Computed values

PW91 gives Ca2NH [P-3m1] (shear strain of +1.5% between the [11-20] and [1-100] directions) an energy relative to the unstrained cell of 0.534 meV/atom and a shear stress of 0.697 GPa.

DFT-PBEsol gives MgCdZn2O4 [Amm2] (-1% uniaxial strain along [100]) an energy relative to the unstrained cell of 0.408 meV/atom and a uniaxial stress, positive in tension of -1.045 GPa.

PET-OMat-S (machine-learned potential) gives Al2PAs [Cm] (ε_biax = +0.8% in the (001) plane) an energy relative to the unstrained cell of 1.509 meV/atom and a mean in-plane stress, positive in tension of 1.323 GPa.

CHGNet 0.3.0 (machine-learned potential) gives NaNbS2 [P63/mmc] (ε_biax = -3% in the (11-20) plane) an energy relative to the unstrained cell of 9.638 meV/atom and a mean in-plane stress, positive in tension of -2.868 GPa.

optB88-vdW gives GeSiO4 [I-4] (under biaxial strain of -3% in the (001) plane, other dimensions fixed) (remark: doubtful: it includes the strain energy of another functional's geometry) an energy relative to the unstrained cell of 2.012 meV/atom.

PET-OMat-S (machine-learned potential) gives L10 NiPd (shear strain of +1.2% between the [100] and [001] directions) an energy relative to the unstrained cell of 0.615 meV/atom and a shear stress of 1.237 GPa.

PET-OMat-S (machine-learned potential) gives Ga3Al3As2Sb4 [Cm] (ε_biax = -2.4% in the (100) plane) an energy relative to the unstrained cell of 11.02 meV/atom and a mean in-plane stress, positive in tension of -2.730 GPa.

PET-MAD-S 1.6 (machine-learned potential) predicts that WTiO4 [Cmmm] (+1% uniaxial strain along [010]) has an energy relative to the unstrained cell of 1.441 meV/atom and a uniaxial stress, positive in tension of 4.256 GPa.

PET-OMAD-S (machine-learned potential) predicts that Cu2ZnO4 [I41/a] (-1% biaxial strain in the (110) plane) has an energy relative to the unstrained cell of 1.138 meV/atom and a mean in-plane stress, positive in tension of -1.722 GPa.

PBE+D3(BJ) gives W4S7Se [Pm] (ε_biax = -1.6% in the (001) plane) an energy relative to the unstrained cell of 8.803 meV/atom and a mean in-plane stress, positive in tension of -4.980 GPa.

rigid-ion Morse (force field) gives BaSrTi2O6 [I4mm] (+1% biaxial strain in the (100) plane) (remark: doubtful) an energy relative to the unstrained cell of 2.646 meV/atom and a mean in-plane stress, positive in tension of 3.355 GPa.

DFT-PBEsol gives corundum-type Ti2O3 [R-3c] (+2% biaxial strain in the (0001) plane) an energy relative to the unstrained cell of 7.930 meV/atom and a mean in-plane stress, positive in tension of 6.618 GPa.